DFT results

Calculations on Hg4SSe2Te (Pmm2) with MACE-MPA-0 (machine-learned potential) yield a volume of 31.5 Å³/atom.